First-principles data

- Ru(0001) with adsorbed ClF3 and no other surface species or termination layer, coverage 0.99 per nm², reacted: split into Cl (on Ru) and 3 × F (on Ru), 3 Cl-F bonds opened: rev-vdW-DF2 (remark: the same calculation in r2SCAN+rVV10 missed its lab check) reactive chemisorption energy, gas-phase reference (negative = exothermic) -9.48 eV